First-principles data

* alpha-arsenic tritelluride, Re(As) center, 4i Wyckoff site, 6 Te neighbours, mean distance 2.87 Å: DD-RSH-CAM (remark: this charge state isn't settled) r_min(Re–Te), charge state q = +1 2.66 Å, Re off-site displacement, q = +1 0.13 Å, r_min(Re–Te), charge state q = 0 2.67 Å, Re off-site displacement, q = 0 0.16 Å, r_min(Re–As), charge state q = -2 2.44 Å, Re off-site displacement, q = -2 0.57 Å